PF on the Al/Ni-terminated (110) surface of NiAl | rev-vdW-DF2 (remark: this method missed its lab check) | reaction energy to form it from the gases HF, PH$_3$ and H$_2$ -1.38 eV
Ru(0001) (clean surface), tricarbonyl(1,3-cyclohexadiene)ruthenium adsorbed on a full inhibitor layer of acetylacetone (enol) (bound by Hacac → C5H7O2* + ½ H2; 2.5 per nm²), 1.57 nm² periodic slab, gas held at 10 Pa | transition-state theory on optB88-vdW//r2SCAN+rVV10 (remark: not checked against measurements; with estimated vibrations) | base-10 logarithm of the equilibrium fractional coverage of the intact adsorbate at 250 °C, without reactions -6.3